Calculations on a film, in (110) orientation, of Pd3In2Sb (about 12 Å thick (on the ordered crystal's own axes), with Cd for the outermost In) with optB88-vdW yield a vacuum work function of 4.6 eV.
Calculations on the cubic CrMnIrSi(110) surface (space group F-43m) (8.2 Å film) with DFT-r2SCAN (remark: doubtful) yield a vacuum work function of 4.9 eV.
With DFT-PBEsol, we obtain for a (101) film of Sc3PdGa2 (about 9 Å thick ({310} on the underlying cubic axes), with Pb for the outermost Ga) a vacuum work function of 3.6 eV.
With DFT-PBEsol, we obtain for the orthorhombic Mo3GeSi5(010) surface (space group Imm2) (19.3 Å film) a vacuum work function of 4.8 eV.
With DFT-PBEsol, we obtain for the monoclinic Au3Sn4(100) surface (space group C2/m) (3.8 Å film) a vacuum work function of 4.5 eV.
Calculations on the (11-20) surface of IrNi2Sb6 (space group P-31m) (6.6 Å film) with DFT-PBEsol yield a vacuum work function of 4.5 eV.
With DFT-HSE06, we obtain for the hexagonal YbPdPb(10-10) surface (space group P-62m) (13.5 Å film) a vacuum work function of 3.3 eV.
Calculations on the tetragonal Ta4NbMo5(110) surface (space group P4/mmm) (9.0 Å film) with DFT-HSE06 yield a vacuum work function of 4.7 eV.
Calculations on the (100) surface of ZrPd3 (space group I4/mmm) (5.9 Å film) with DFT-r2SCAN yield a vacuum work function of 4.2 eV.
Calculations on the (111) surface of IrPt3 (space group Pm-3m) (13.5 Å film) with r2SCAN+D3(BJ) yield a vacuum work function of 5.7 eV.
Calculations on the tetragonal LuCu2Si2(100) surface (space group I4/mmm) (5.8 Å film) with rev-vdW-DF2 yield a vacuum work function of 4.5 eV.
With DFT-r2SCAN, we obtain for the tetragonal Sc2PdCu(110) surface (space group P4/mmm) (6.9 Å film) a vacuum work function of 3.5 eV.